First-principles data

Task: estimate the HSE06 result for monoclinic La2CdSnO6 [P2_1/c] (carriers: holes).
Answer: HSE06 minimum direct VB1–VB2 splitting near the VBM 0.00 eV